Within r²SCAN, Pt₆Ge₂Si (P-62m) is found to have an optical reflectivity R at 450 nm of 54 %, an optical reflectivity R at 550 nm of 60 %, an optical reflectivity R at 633 nm of 56 % and an optical reflectivity R at 650 nm of 56 %.